Task: estimate the r2SCAN+rVV10 result for TiAl(101)/zinc blende-type SiC(110) (remark: this method failed its lab check).
Answer: work of separation 3.32 J/m², work of adhesion (at most twice the metal's surface energy) 3.32 J/m² and contact angle 51 degrees

Q: What does r2SCAN meta-GGA give for ZrCu5 on GaN(0001)?
A: The interface energy is 0.35 J/m².

Task: estimate the r2SCAN+rVV10 result for an orthorhombic SrZrO3(001) (distorted by relaxation)/Nb(110) junction (remark: carriers leaked into the film; this method missed its lab check).
Answer: electronic permittivity of the film along the normal 4.31

Q: What does r2SCAN+rVV10 with HSE06 band edges give for Sc2O2S(0001) with a SrF2(111) overlayer?
A: The valence offset (film less substrate) is -4.40 eV and the conduction offset (film less substrate) is 1.43 eV.

Task: estimate the r2SCAN+rVV10 with HSE06 band edges result for single-layer MoSSe (Se side down) contacted by Rh(110) (remark: this method failed a lab check: a barrier's change between two contacts, against spectra).
Answer: electron barrier 0.991 eV and hole barrier 0.956 eV

Task: estimate the r2SCAN+rVV10 with HSE06 band edges result for single-layer Bi2Se3 contacted by Bi(0001) (remark: this method failed a lab check: a barrier's change between two contacts, against spectra).
Answer: hole barrier 1.643 eV

Task: estimate the HSE06+SOC result for ZnS0.1875Te0.8125/Hg0.125Mg0.875Se on InP(001).
Answer: electron barrier from the first layer into the second -0.578 eV, hole barrier from the first layer into the second 1.340 eV, calculated first layer's gap 1.869 eV and calculated second layer's gap 2.630 eV

Q: What does r2SCAN+rVV10 give for a TiSi2(010) (Cmcm)/Mn2Au(001) junction?
A: The work of separation is 2.96 J/m², the shortest distance across is 2.40 Å and the contact potential is 0.30 eV.

Task: estimate the r2SCAN with HSE06 band edges result for the ZrAl3–AlN(0001) interface (remark: this method failed its lab check).
Answer: electron barrier 2.72 eV and hole barrier 2.89 eV

Q: What does r2SCAN+rVV10 give for P42/nmc Nb4O5(100) on F-43m CdTe(110)?
A: The shortest distance across is 2.82 Å and the interface dipole is 0.31 eV.

Task: estimate the r2SCAN meta-GGA result for Fe3Zn on amorphous ZrO2 (remark: a learned potential made the glass; this method failed a lab check: effective work function on HfO₂).
Answer: effective work function 4.123 eV

Q: What does r2SCAN with HSE06 band edges give for the LaRh3–SiGe(110) interface (remark: this method failed its lab check)?
A: The electron barrier is 0.71 eV and the hole barrier is 0.32 eV.

Q: What does r2SCAN meta-GGA give for the LaPt2–ZnO(000-1) interface?
A: The interface energy is -1.24 J/m².

Q: What does dielectric-dependent PBE0 give for amorphous Mg0.6Ta0.4O1.6 on GaN (remark: a learned potential made the glass)?
A: The calculated insulator gap is 6.569 eV.

Q: What does r2SCAN+rVV10 give for Fm-3m Ir(111) on P41212 SiO2(101)?
A: The shortest distance across is 2.09 Å and the interface dipole is -2.10 eV.

Q: What does r2SCAN with HSE06 band edges give for NiSi2 on SiGe(001)?
A: The electron barrier is 0.79 eV and the hole barrier is 0.24 eV.

Q: What does r2SCAN+rVV10 with HSE06 band edges give for Pt(110)/AgInTe2(110) (remark: this method failed a lab check: a barrier's change between two metals on one substrate)?
A: The electron barrier is 0.24 eV and the hole barrier is 0.55 eV.

Task: estimate the r2SCAN with hybrid band edges result for Nb0.9B0.1O2.4/4H-SiC (remark: a learned potential made the glass; this method failed a lab check: barrier for electrons).
Answer: electron barrier -0.113 eV

Q: What does r2SCAN+rVV10 give for monolayer HfSe2 on Co(10-10)?
A: The unrelaxed work of separation is 1.071 J/m², the spacing is 2.094 Å, the work function of the contact is 4.838 eV and the change of vacuum level on adding the sheet is -0.028 eV.

Q: What does r2SCAN+rVV10 give for Al(111)/Ti-terminated Ti5Si3(0001)?
A: The spacing is 1.30 Å.

Q: What does r2SCAN with HSE06 band edges give for the RhSi–Si(110) interface, with Se segregation (remark: this method failed its lab check)?
A: The electron barrier is 0.56 eV and the hole barrier is 0.56 eV.

Q: What does r2SCAN+rVV10 give for NiAl(110)/BeO(11−20) (remark: this method failed a lab check: a work of adhesion's change between two substrates)?
A: The work of separation is 0.37 J/m², the work of adhesion (at most twice the metal's surface energy) is 0.37 J/m² and the contact angle is 144 degrees.

Task: estimate the r2SCAN+rVV10 result for a SrNb4O6(001)/GaP(110) junction (remark: this method failed a lab check: work of separation).
Answer: work of separation 0.87 J/m²

Q: What does r2SCAN+rVV10 give for Au(111)/TiC(110)?
A: The spacing is 2.20 Å.